Computed values

- SiSb4S7 (P-3m1): vdW-DF3-opt2 ΔHf -0.31 eV per atom
- TaNi5 (P-62m): r2SCAN meta-GGA ΔHf -0.18 eV per atom
- Rh2CoSe6 (C2/m): HSE06 hybrid DFT (remark: doubtful: it includes the strain energy of another functional's geometry) ΔHf -0.48 eV per atom
- TiNb (Pmm2): HSE06 hybrid DFT (remark: doubtful: it relaxed to a cell whose proportions differ from the given one's by over 8%) ΔHf 0.10 eV per atom
- ZnTe (P63/mmc): rSCAN ΔHf -0.20 eV per atom [observed: ZnTe (F-43m): formation enthalpy -28.1 kcal/mol, or -0.609 eV/atom (298 K)]
- Nb2CoIrSi2 (P-4m2): SevenNet-0 (machine-learned potential) ΔHf -0.49 eV per atom
- LiAgPb2Te2F2 (P-4m2): DFT (PBEsol) ΔHf -1.15 eV per atom
- SbTe (Fm-3m): DFT (PBEsol) ΔHf 0.00 eV per atom